Simulation summary

r2SCAN+rVV10 gives Pca2₁ HfO$_{2}$ with Al on 12.5% and W on 6.25% of the cation sites (stress-free, one quasi-random Hf26Al4W2O64 cell, uniform polarization reversal with oxygen crossing the cation planes, through Pbcm) (remark: this method missed its lab check; real films switch at far lower fields) a forward intrinsic coercive field (maximum-slope estimate from the switching path) of 17.4 MV/cm and a backward intrinsic coercive field (maximum-slope estimate from the switching path) of 16.6 MV/cm.
r2SCAN+rVV10 gives the band of the Si-O stretch of OH bonded to Si (mixed with the bend of OH bonded to Si; motion of the slab's own bonds; 6 modes per cell) at the reacting site before the step O-H* + Mo(NtBu)2(NMe2)2 → O-Mo(NtBu)2(NMe2)* + HNMe2 on Q³ α-cristobalite SiO$_{2}$(101) surface (4.9 SiOH nm⁻²) (1.6 nm² cell) (remark: such values missed their lab check in r2SCAN+rVV10) a lowest harmonic normal-mode frequency within the band of 890 1/cm, a harmonic frequency ω of the band's highest-frequency mode of 957 1/cm, an ω$_{harm}$ for an E-field along the surface normal of 921 1/cm and a harmonic vibrational frequency (E ∥ surface) of 913 1/cm.
PBE0-D3(BJ)//ωB97X-D3(BJ) gives the reactant complex of the gas-phase abstraction SiH(N(CH3)2)3 + OH → SiH(N(CH2)(CH3))(N(CH3)2)2 + H2O (doublet) (remark: not checked against measurements) an enthalpy relative to the separated reactants at 298 K of -31.6 kJ/mol.
PBEsol at r2SCAN's lattice gives the (C$_\text{i}$–Sn$_\text{C}$) defect complex in cubic diamond (carbon) (charge -1, Cs symmetry, local vibrational mode: the 2nd highest of 5 found about its light atoms) (remark: the defect has a further local mode, which wasn't calculated) a mode frequency (harmonic) of 1628 1/cm.
LDA gives antipolar orthorhombic Hf$_{0.5}$Zr$_{0.5}$O$_{2}$ (space group Pbca) with substitutional strontium at 3.12% of cation sites, charge-compensating vacancies at 1.56% of O sites and uncompensated vacancies at another 1.56% of O sites (stress-free, one quasi-random Zr16Hf15SrO62 cell) (remark: not checked against measurements) a pseudocubic short-axis length of 4.975 angstrom, a length of the middle pseudocubic axis of 5.043 angstrom and a longest pseudocubic lattice constant of 5.204 angstrom.
r2SCAN+rVV10 predicts that the reaction OH* + aniline → NHPh* + H2O (surface group's replacement) on hydroxylated (0001) surface of hexagonal La$_{2}$O$_{3}$ with 10.0 OH groups per nm² (1.20 nm² cell) (remark: the saddle covers only part of the step; the saddle may be that of another motion) has a ZPE(TS) − ZPE(separated reactants) of -0.03 eV.
HSE06 on r2SCAN geometries gives the recoil ejection of AsS from the surface of GaAs(100)-(2×2), ending in As-S pairs (kick along the outward normal to the group AsS as a whole with ligands that it shared with its neighbours, which has 2 As-Ga and 2 S-Ga bonds to the surface and whose As is outermost, 1.28 nm² cell at 0 K) (remark: not checked against measurements) an unrelaxed removal energy of neutral AsS (all atoms fixed) of 7.18 eV.
r2SCAN+rVV10//rev-vdW-DF2 predicts that the reaction NH3* → NH2* + H* on Ru(0001) precovered with 2.9 PF3 per nm² (1.02 nm² cell) (remark: not checked against measurements) has a Δ$_{r}$E for separately adsorbed species of -0.08 eV.
r2SCAN+rVV10//rev-vdW-DF2 gives the reaction Rh(hfac)(CO)2* → Rh(CO)2* + hfac* on Rh(111) precovered with 4.5 C2H5 per nm² (1.57 nm² cell, hfac: hexafluoroacetylacetonate) (remark: the same calculation in rev-vdW-DF2 missed its lab check on clean surfaces' barriers; the slab's lower magnetic state isn't used) an E$_{a}$ from the adsorbed reactant of 1.77 eV, a saddle-point energy with respect to the gaseous reactant of -1.18 eV and a ΔE$_{TS}$ relative to the clean surface (gas-phase reference for both) of 2.19 eV.
r²SCAN gives La$_\text{Si}$ in trinickel silicide [#221] (rich limits set by the pure elements or spontaneous vacancies, ignoring other compounds) (remark: not checked against measurements) a La impurity formation energy in the Ni-rich limit, referenced to bulk La of 1.72 eV and a La impurity formation energy in the Si-rich limit, referenced to bulk La of 3.46 eV.
DD-PBE0 on HSE06 geometries predicts that Rh$_\text{Zn}$ in wurtzite zinc monoxide [#186] (charge 0, spin 3/2, about C3v symmetry, nucleus: Rh with 4 O at 2.11 to 2.14 Å, part of the defect and with the most spin) (remark: transition-metal guests' couplings missed their lab check; the orbital term is left out, and may be large) has an A$_{iso}$(¹⁰³Rh) of 58.3 MHz and an anisotropic ¹⁰³Rh hyperfine constant b (A∥ = a + 2b) of 0.89 MHz.
rev-vdW-DF2 predicts that an ordered monolayer of the amine C6H7N (R-NH2 → RNH2*, R = phenyl) on pristine (0001) facet of Re (4.36 molecules per nm², 2 per cell) (remark: not checked against measurements; not every molecule is bonded to the surface) has a ΔE$_{rxn}$ per molecule (vs uncoated surface + gas, negative if favourable) of -1.12 eV and a ΔE$_{rxn}$ per unit area (vs uncoated surface + gas, negative if exothermic) of -4.9 eV/nm².
RPBE//r2SCAN+rVV10 gives the reaction SiH4 → SiH3* + H* (dissociative adsorption) on uncovered Au(111) surface (1.16 nm² cell) (remark: r2SCAN+rVV10 missed its lab check on barriers) a barrier height referenced to the adsorbed state of 0.81 eV, a transition-state energy relative to the separated reactants of 1.05 eV, a reverse activation energy of 0.53 eV and an E$_{a}$,overall (largest energy increase from any state to a later one) of 1.05 eV.
HSE06 on r2SCAN geometries gives Si$_{3}$Ge (space group P-4m2) in which Sb replaces 1.04% of the Si atoms (3.8×10²⁰ cm⁻³) (ordered alloy, periodic array of neutral dopants, site beside 2 Si and 2 Ge, at the undoped r2SCAN lattice, site symmetry mm2, no spin-orbit coupling) (remark: this method missed its lab check; another form is close in energy, and other methods may prefer it) a computed Δ(E$_{C}$ − E$_{V}$) on doping for the host-like band edges of -0.034 eV.
r2SCAN+rVV10 predicts that P42/nmc tetragonal HfO$_{2}$ containing 3.12% strontium and 6.25% tantalum on the metal sites (stress-free, one quasi-random Hf29Ta2SrO64 cell) (remark: not checked against measurements; the tetragonal cell is distorted, and is tetragonal only on average) has a B$_{VRH}$ of 236 GPa and a Hill-averaged shear modulus of 75 GPa.
GGA-PBEsol predicts that Co migration by the interstitial mechanism in rutile GeO2 [P42/mnm] (path: the lowest for long-range travel along one line, charge +3) (remark: a change of spin could lower the barrier; not checked against measurements) has an activation barrier for hopping of 2.61 eV.
PBEsol on HSE06 geometries predicts that the (Se$_\text{Si}$–Al$_\text{Si}$) defect complex in c-elemental silicon (charge 0, spin 1/2, about C3v symmetry, nucleus: Se with 3 Si at 2.50 to 2.51 Å and 1 Al at 2.55 Å, part of the defect, 2.5 Å from the atom with the most spin) (remark: probably depends on the cell's size) has a spin density integrated over the atom's Voronoi cell of 0.041 electrons.
LAK ΔSCF on r2SCAN geometries predicts that a hydroxyl's O at interstitial H (charge -1; with two electrons trapped on metals) in Ga$_{2}$O$_{3}$ with an amorphous structure (remark: a learned potential made the glass; without the cell's charged background, about 0.2 eV higher per unit of positive charge; some sites may ionize in a larger cell; most sites include a lasting rearrangement of the glass) has a mean O 1s core-level binding-energy shift over 34 sites (relative to the O mean in the defect-free film) of 0.82 eV, a minimum ΔE$_{B}$(O 1s) over 34 sites, referenced to the mean for O in the defect-free film of -0.07 eV, an O 1s chemical shift with respect to the average O 1s binding energy in the defect-free film, highest of 34 sites of 2.06 eV, a site-averaged O 1s CLS in 2-fold gallium coordination (29 sites, site BE minus mean O BE in the defect-free film) of 0.88 eV and a site-averaged O 1s CLS in 3-fold gallium coordination (3 sites, site BE minus mean O BE in the defect-free film) of 0.61 eV.
RPBE//rev-vdW-DF2 predicts that the reaction cyclo[C(CH3)(SiCl2)CHCHCHCH]* → cyclo[C(CH3)(SiCl)CHCHCHCH]* + Cl* on Si-terminated HfSi(210) (axes b < c < a) (remark: the top lies below the separated reactants or products) has an E$_{a}$ from the adsorbed reactant of -0.22 eV.
DLPNO-CCSD(T)/CBS//B3LYP-D4 plus ωB97M-V/SMD solvation gives the wet-etch reaction in which NH$_{3}$ in water breaks the Si-Si bond of silicon modeled as a Si(SiH$_{3}$)$_{2}$(OH)-SiH$_{3}$ cluster (3 further explicit waters, etchant at 1 mol/L, associative path) (remark: this method missed its lab check; the change with temperature is unreliable; rough, as its top isn't a saddle) a log10(k$_{Eyring}$/s⁻¹) per bond at 80 °C with 1 mol/L etchant of -8.1.
HSE06 ΔSCF on r2SCAN+rVV10 geometries gives a Cl atom (bonded to Hf; one of 3 alike) of intact adsorbed HfCl4 on In$_{2}$O$_{3}$(111) (bixbyite, clean surface) (coverage 0.56 per nm²) (remark: its lab check passed, but had no case like this; partly dissociated, with a bond stretched by over 18%; at best metastable, as a reacted form is lower) a Cl 2p3/2 binding energy (referenced to the vacuum level of the adsorbate-free surface, calibrated to one measured line) of 203.82 eV.
r2SCAN+rVV10//rev-vdW-DF2 predicts that the reaction Al(CH3)3Br* → Al(CH3)2Br* + CH3* on Al-terminated D023-ZrAl3(110) (remark: this method puts whole depositions too far uphill) has a Δ$_{r}$E for separately adsorbed species of -0.78 eV.
a mean-field microkinetic model on r2SCAN+rVV10//rev-vdW-DF2 (worse than guessing on published processes) gives thermal ALD of ZrSi2 on Si-terminated ZrSi2(021) (axes c < a < b) from Zr(N(CH3)2)4, then SiH4 (doses: 10 Pa for 2 s then 100 Pa for 10 s, with 5 s purges) (remark: this model missed its lab check; growth from the precursor alone may be false; the model has no sink for the precursor's carbon, so any that stays limits growth; self-limited growth, with solid SiC favoured) a net Si atom uptake per ALD cycle at 200 °C of 0.40 atoms/nm² and a net Zr atom uptake per ALD cycle at 200 °C of 0.20 atoms/nm².
HSE gives the (S$_\text{O}$–S$_\text{O}$) defect complex in monoclinic hafnium dioxide (charge -1, spin 1/2, on the O site with 3 Hf at a mean 2.08 Å and the O site with 3 Hf at a mean 2.08 Å, about C1 symmetry, nucleus: O with 4 Hf at 2.11 to 2.26 Å, 2.11 Å from the atom with the most spin) an a$_{iso}$(¹⁷O) of -4.94 MHz, an anisotropic ¹⁷O hyperfine coupling constant b (A∥ = a + 2b) of -6.70 MHz, a ¹⁷O nuclear quadrupole coupling e²Qq/h of 0.54 MHz, a quadrupolar asymmetry parameter η$_{Q}$ of 0.35, a spin density integrated over the atom's Voronoi cell of 0.084 electrons and a l = 0 projected spin population in the atom's PAW sphere of 0.001 electrons.
rev-vdW-DF2 gives cleavage of SiHCl$_{3}$* into SiHCl$_{2}$* + Cl* on a TaSi$_{2}$(10$\bar{1}$2) slab terminated by Si and pre-covered by 7.9 CH$_{3}$ per nm² (1.53 nm² cell) (remark: this method missed its lab check on clean surfaces' barriers; the layer has a lower arrangement that the search missed; the barrier may be too high, as the path starts above the reactants' lowest state; the surface itself rearranges; the layer rearranges into a higher form than its reference, and a lower one may exist; the barrier may be too low, as DFT didn't follow the whole path) a saddle-point energy with respect to the gaseous reactant of 1.49 eV.
HSE gives the (V$_\text{Ga}$–Sc$_\text{Ga}$) defect complex in alpha-gallium mononitride (charge 0, spin 3/2, about Cs symmetry, nucleus: N with 3 Ga at 1.94 to 1.95 Å, 3.61 Å from the atom with the most spin) an isotropic hyperfine parameter A$_{iso}$ of ¹⁴N of 12.0 MHz, an axial part b of the ¹⁴N hyperfine interaction (A∥ = a$_{iso}$ + 2b) of 12.4 MHz, a quadrupolar coupling constant C$_{Q}$ for nitrogen-14 of 3.96 MHz, a quadrupolar asymmetry parameter η$_{Q}$ of 0.04, a spin density integrated over the atom's Voronoi cell of 0.818 electrons and a l = 0 projected spin population in the atom's PAW sphere of 0.023 electrons.
rev-vdW-DF2//r2SCAN+rVV10 predicts that the ligand transfer F* + AlCl(CH3)2 → Cl* + AlF(CH3)2, which hands Cl to a top Y atom (originally bonded to 8 F) on (010) surface of YF$_{3}$ (1.66 nm² cell) (remark: r2SCAN+rVV10 missed its lab check on barriers; a higher saddle may lie on the way; a lower path may exist) has an E(TS) − E(adsorbed state) of 0.33 eV, a transition-state energy relative to the separated reactants of -0.96 eV, an energy barrier of the back reaction from the adsorbed products of 0.73 eV and a max_(i<j) (E$_{j}$ − E$_{i}$) along the reaction path, including desorption of 1.62 eV.
r²SCAN predicts that the (Ta$_\text{Hf}$–C$_\text{O}$) defect complex in ordered Hf$_{0.5}$Zr$_{0.5}$O$_{2}$ [#7] (polar orthorhombic phase, Hf and Zr in alternate (001) planes, charge -3, at a 4-fold site of O, C1 symmetry, local vibrational mode: the only one) has a fraction of the mode's kinetic energy localized on the defect's C atom of 0.84.
HSE predicts that Co on Zr's site in monoclinic ZrO2 [P21/c] (charge 0, spin 5/2, about C1 symmetry, nucleus: Co with 6 O at 1.84 to 2.15 Å, part of the defect and with the most spin) (remark: not checked against measurements) has a cobalt-59 electric quadrupole coupling constant eQV_zz/h of 154 MHz and a quadrupolar asymmetry parameter η$_{Q}$ of 0.21.
HSE06 on HSE06+D3(BJ) geometries predicts that a Hf atom (bonded to 5 O at 2.00 to 2.11 Å; 2.0 Å from the defect's centre; 6.2 Å into the amorphous HfO2 from the interface) at an O vacancy (charge 0; 6.4 Å into the amorphous HfO2 from the interface) in a stack of a-HfO$_{2}$/1L-WSe$_{2}$ heterostructure (remark: one small model of the interface) has a q$_{IAO}$(Hf) in the ground state of 1.31 e.
harmonic transition-state theory on rev-vdW-DF2 predicts that the elementary step SiH$_{2}$Cl$_{2}$* → SiHCl$_{2}$* + H* on the Si termination of tetragonal WSi$_{2}$(112) at 14.5 nm⁻² O precoverage (1.24 nm² cell) (remark: this method missed its lab check on clean surfaces' barriers; the surface itself rearranges; the layer rearranges into a higher form than its reference, and a lower one may exist; an adsorbed state may be short-lived; the layer rearranges into a lower form than its reference; the layer has a lower arrangement that the search missed; the barrier may be too high, as the path starts above the reactants' lowest state; may include a further rebuilding of the surface) has a log10 k$_{b}$ (s⁻¹ per site, unit coverages) at 300 °C of -4.7.
TASK predicts that an O vacancy with 2 H atoms added near the interface between Al$_{2}$O$_{3}$ and GaN(0001) (4.8 Å into the amorphous Al2O3 from interface 1, the Ga face, (0001), of GaN against Al2O3) (remark: one site in one model; one charge is only metastable; the passivant doesn't stay bonded at the defect; the same calculation in HSE06 missed its lab check) has a thermodynamic charge-state transition energy (+3/+2) from the valence band top of GaN of -1.29 eV.